- CsSO<sub>3</sub>Cl in P2<sub>1</sub>/c, #14: r²SCAN shifted to the HSE06 gap n(589 nm) at 31° from the a axis 1.60, refractive index at 589 nm for light polarized along b 1.63, principal index of refraction at λ = 589 nm with vibration direction 54° from c 1.68